Calculated properties

[RPBE on r2SCAN geometries] tantalum carbide (TaC) (Fm-3m), Cd impurity, chemical potentials bounded by the elemental phases or spontaneous vacancy formation, competing compounds not considered (remark: the same calculation in r2SCAN missed its lab check; this route is in doubt): equilibrium activation energy of diffusion by Ta vacancies, from its most stable site (Ta-rich) = 7.50 eV, equilibrium activation energy of diffusion by Ta vacancies, from its most stable site (C-rich) = 7.09 eV
[RPBE on r2SCAN geometries] ditantalum nitride (Ta2N) (P-31m), K impurity, chemical potentials bounded by the elemental phases or spontaneous vacancy formation, competing compounds not considered (remark: the same calculation in r2SCAN missed its lab check): equilibrium activation energy of diffusion by Ta vacancies, from its most stable site (Ta-rich) = 5.60 eV, equilibrium activation energy of diffusion by Ta vacancies, from its most stable site (N-rich) = 4.42 eV